First-principles data

DFT (r2SCAN) run on Ir5Rh4 (space group I4/mmm), (100) slab, 4.0 Å film finished: DOS within ~0.2 eV of EF = 1.772 states/eV per atom
SCAN+rVV10 run on V2Sn (space group I4/mmm) finished: DOS within ~0.2 eV of EF = 0.636 states/eV per atom, average Fermi velocity = 3.274 10⁵ m/s